LAK on r2SCAN geometries gives a Ga atom (bonded to 4 O at 1.82 to 1.88 Å) in amorphous InGaZnO4 (defect-free, quenched sample 3) (remark: such values missed their lab check; a learned potential made the glass; the sign means little, as η is near 1) a quadrupole interaction constant C_Q of the ⁷¹Ga nucleus of 9.9 MHz.